We ran transition-state theory on PBEsol with r²SCAN+rVV10's prefactor on a single Cl adatom on Cu(100) (remark: the same calculation in r2SCAN+rVV10 missed its lab check on barriers) and found that its Γ_hop per path in the easiest direction at 25 °C is 7e+09 s⁻¹ and its Γ_hop per path in the easiest direction at 100 °C is 2e+10 s⁻¹.
We ran LAK + Landauer transport on a (101) twin boundary containing interstitial O atoms in TiSi2 (Strukturbericht C54) (solute coverage 1.24 nm⁻², axes a < b < c) (remark: the same calculation in r2SCAN missed its lab check on pure metals' clean boundaries; may not be converged) and found that its increase in resistance-area product over the clean boundary is 0.106 fΩ m², its specific resistance (resistance × area) is 1.07 fΩ m², its average probability of electron reflection is 40.9 % and its ballistic Landauer conductance per unit area is 0.3821 ×10¹⁵ S/m².
We ran transition-state theory on rev-vdW-DF2//r²SCAN+rVV10 on the reaction Me* + H* → CH4 (ligand's removal by adsorbed hydrogen; following CH4 → Me* + H*) on pristine Ir(111) surface (1.02 nm² supercell) (remark: not checked against measurements) and found that its log10 of the rate constant in s⁻¹ at 100 °C is 4.8, its log10 of the rate constant in s⁻¹ at 200 °C is 6.6, its log10 of the rate constant in s⁻¹ at 300 °C is 7.8 and its log10 of the rate constant in s⁻¹ at 400 °C is 8.7.
When the gas-phase reaction InMe3(SMe2) → InMe3 + Me2S is calculated with r²SCAN-D4//PBE0-D3(BJ) (remark: this method missed its lab check), the bond dissociation energy at 298 K (as an enthalpy) is 56.7 kJ/mol.
We ran r2SCAN meta-GGA on Mo [Im-3m] (relaxed [111] tensile loading at a fixed hydrostatic pressure of −2 GPa, stress and strain measured from equilibrium at that pressure) and found that its Cauchy stress at 1% tensile strain is 2.50 GPa, its Cauchy stress at 2.5% tensile strain is 6.08 GPa, its Cauchy stress at 5% tensile strain is 11.3 GPa, its Cauchy stress at 7.5% tensile strain is 15.6 GPa, its Cauchy stress at 10% tensile strain is 18.9 GPa and its Cauchy stress at 12.5% tensile strain is 21.5 GPa.
When a selenium dopant on an oxygen site in B-Ta2O5 (8f position, 2-fold Ta coordination at mean distance 1.92 Å, μi set to the elemental phases) is calculated with r²SCAN with HSE06 band edges (remark: not checked against measurements), the defect formation energy at mid-gap is 4.88 eV and the preferred defect charge q with the electron chemical potential at mid-gap is 4 e.
We ran B2GP-PLYP-D3(BJ)//ωB97X-D3(BJ) on gaseous SiOBr (name: bromooxosilicon) (remark: not checked against measurements) and found that its ionization energy without geometry relaxation is 9.85 eV, its vertical first electron affinity is 2.61 eV, its adiabatic EA is 3.19 eV and its vertical detachment energy of the anion is 3.70 eV.
When a Ga atom (bonded to 4 O; 3.51 Å from the defect) at an O vacancy holding two H (charge +2; as one H on metal and a hydroxyl; the missing O was bonded to 1 In, 1 Ga and 1 Zn; nearest metals Zn at 1.9 Å, In at 2.1 Å, Ga at 2.7 Å, Zn at 3.4 Å and Zn at 3.4 Å) in underdense amorphous InGaZnO4 of density 5.53 g/cm³ is calculated with r2SCAN meta-GGA (remark: such values missed their lab check; a learned potential made the glass), the NQCC C_Q for Ga-71 is -28.4 MHz and the EFG tensor asymmetry is 0.36.
When (dimethylamino)trimethylsilane adsorbed on NH2-functionalized α-cristobalite SiO2(101) (4.9 groups nm⁻²) (surface cell area 1.63 nm²) is calculated with r²SCAN+rVV10 (remark: the slab has a lower form; the surface is metastable, as it has a lower form), the Δμ per cell on adsorption (positive for positive end outward) is -0.01 e Å, the ΔE_ZPE of adsorption is 0.03 eV and the adsorption entropy from harmonic vibrational frequencies at 250 °C and 1 bar is -172 J/(mol K).
When a free-standing 1.84 nm thick (111) film of CoSi2 [Fm-3m] (18 atomic layers, both faces Si-terminated and cut 0.77 Å above the next Co layer, with 8.2 N atoms/nm² adsorbed in an ordered layer on the top face, 300 K, current along [10-1]) is calculated with r2SCAN meta-GGA (remark: not checked against measurements; the adsorbed layer is unstable against desorbing as molecules), the ballistic electrical conductance per unit transverse length is 15.5 G₀/nm, the ballistic conductance per unit area is 0.653 ×10¹⁵ S/m², the conductance per unit cross section relative to bulk in the ballistic limit is 0.818, the σ/σ_bulk (same constant τ) is 0.618 and the ballistic conductance normalized to the clean-film value in the same crystallographic direction is 0.799.
When a free-standing (10-10) film of 5 cation layers cut from wurtzite (P63mc) AlN (bare) is calculated with LDA on r²SCAN+rVV10 geometries (remark: not checked against measurements), the surface energy γ (mean of both faces) is 2.5 J m⁻², the energy relative to bulk wurtzite (P63mc) is 477.2 meV per cation and the absolute electrostatic potential energy difference between the vacuum regions on either side of the slab is 0.00 eV.
We ran transition-state theory with Eckart tunneling on ωB97M-V//ωB97X-D3(BJ) on vapor-phase HCl addition to MoO2Cl2 producing MoO(OH)Cl3 (remark: not checked against measurements; part of the path wasn't followed, so the barrier may be higher; may be far slower at low pressure) and found that its decadic logarithm of the fraction of reactive collisions in the infinite-pressure limit at 100 °C is -13.4, its decadic logarithm of the fraction of reactive collisions in the infinite-pressure limit at 200 °C is -11.5, its decadic logarithm of the fraction of reactive collisions in the infinite-pressure limit at 300 °C is -10.2 and its decadic logarithm of the fraction of reactive collisions in the infinite-pressure limit at 400 °C is -9.3.